- Li2ZnBrCl3 (Cm, No. 8): GGA-PBEsol mean electronic relative permittivity 2.849, long-wavelength refractive index (mean over directions) 1.688
- Mg5SeS2Te2 (Imm2, No. 44): r²SCAN mean electronic relative permittivity 4.473, long-wavelength refractive index (mean over directions) 2.115
- MgZn3S3Se (Amm2, No. 38): AK13 mean electronic relative permittivity 4.547, long-wavelength refractive index (mean over directions) 2.132
- AuInTe2 (P1, No. 1), under biaxial strain of +1.6% in the (001) plane, other dimensions fixed: GGA-PBEsol (remark: doubtful) mean electronic relative permittivity 14.88, long-wavelength refractive index (mean over directions) 3.858 [lab value: AuInTe2 (chalcopyrite, I-42d): refractive index 3.3 (film, at 650 nm)]
- BeZn3Te2S2 (C2, No. 5): GGA-PBEsol mean electronic relative permittivity 7.530, long-wavelength refractive index (mean over directions) 2.744
- CdGa2Se4 (P-42m), on the lattice of CdGa2S4: BLYP mean electronic relative permittivity 7.635, long-wavelength refractive index (mean over directions) 2.763, birefringence (extraordinary less ordinary index) -0.037 [lab value: unstrained CdGa2Se4 (I-4): electronic permittivity 6.2 (along c)]
- AgMgZnGaS4 (I-4): GGA-PBEsol mean electronic relative permittivity 6.051, long-wavelength refractive index (mean over directions) 2.460
- BaAl2O4 (C2): GGA-PBEsol mean electronic relative permittivity 3.075, long-wavelength refractive index (mean over directions) 1.754 [lab value: BaAl2O4 (P63): refractive index 1.683 (at 589 nm)]
- NaIn2I3 (Immm, No. 71), -3% (010) biaxial strain: r²SCAN mean electronic relative permittivity 5.807, long-wavelength refractive index (mean over directions) 2.410
- SnPbHf2O6 (R3m, No. 160): GGA-PBEsol mean electronic relative permittivity 5.859, long-wavelength refractive index (mean over directions) 2.421
- tetragonal HfO2, -1.2% (100) biaxial strain: r²SCAN mean electronic relative permittivity 4.753, long-wavelength refractive index (mean over directions) 2.180 [lab value: unstrained HfO2 (phase not stated): electronic permittivity 4 (from refractive index squared), refractive index 1.95 (infrared)]
- Ga3AlPAs3 (Pmm2, No. 25), +1.5% (001) biaxial strain: GGA-PBEsol (remark: doubtful) mean electronic relative permittivity 12.13, long-wavelength refractive index (mean over directions) 3.483
- CsRbAu2O4 (Amm2, No. 38): r²SCAN+D3(BJ)-ATM mean electronic relative permittivity 3.412, long-wavelength refractive index (mean over directions) 1.847
- Tl2ZrCl4IBr (Cm, No. 8): r²SCAN mean electronic relative permittivity 3.967, long-wavelength refractive index (mean over directions) 1.992
- K2CaCl4 (C2/m, No. 12), +1% (010) biaxial strain: EV93 mean electronic relative permittivity 2.411, long-wavelength refractive index (mean over directions) 1.553
- Ca2AuN (R-3m, No. 166): EV93 (remark: doubtful) mean electronic relative permittivity 11.21, long-wavelength refractive index (mean over directions) 3.348
- CaBi2ZrO6 (R3, No. 146), pressurized to 1.5 GPa: LDA mean electronic relative permittivity 5.627, long-wavelength refractive index (mean over directions) 2.372, birefringence (extraordinary less ordinary index) -0.085
- ordered Rb0.75Na0.25I2 (Cm, No. 8): r²SCAN mean electronic relative permittivity 4.651, long-wavelength refractive index (mean over directions) 2.157
- Mg4SiGeO8 (F-43m, No. 216): r²SCAN+D3(BJ) mean electronic relative permittivity 3.028, long-wavelength refractive index (mean over directions) 1.740, birefringence (extraordinary less ordinary index) 0.000
- MgZn5GeO8 (Immm, No. 71): r²SCAN+D3(BJ)-ATM mean electronic relative permittivity 3.977, long-wavelength refractive index (mean over directions) 1.994
- Cd2SeTe (I-42d): r²SCAN (remark: doubtful) mean electronic relative permittivity 7.118, long-wavelength refractive index (mean over directions) 2.668
- SrInClBr2 (P21/m): r²SCAN mean electronic relative permittivity 3.539, long-wavelength refractive index (mean over directions) 1.881
- Li2ScBiTe4 (P2/m, No. 10): GGA-PBEsol (remark: doubtful) mean electronic relative permittivity 13.45, long-wavelength refractive index (mean over directions) 3.667
- K3RbTl4S4 (P3m1, No. 156): GGA-PBEsol mean electronic relative permittivity 5.747, long-wavelength refractive index (mean over directions) 2.397